{"formula": "α-Al2O3", "sg": "R-3c", "case": "C on Al's site next to a vacancy of O, net spin 2 μB at charge -1 and 1 μB at charge -2", "xc": "HISS", "remark": "the same atoms are lower as another defect; it has rearranged away from the named sites; such values missed their lab check", "luminescence band width at 0 K for capture of an electron by the defect with charge -1 [eV]": 0.92, "luminescence band width at 0 K for capture of a hole by the defect with charge -2 [eV]": 0.90}
{"formula": "4H-SiC", "case": "native carbon interstitial next to a native carbon interstitial, spin magnetic moments of 0 and 1 μB in charge states +2 and +1, respectively", "xc": "DD-r2SCAN", "remark": "such values missed their lab check", "luminescence band width at 0 K for capture of an electron by the defect with charge +2 [eV]": 0.57}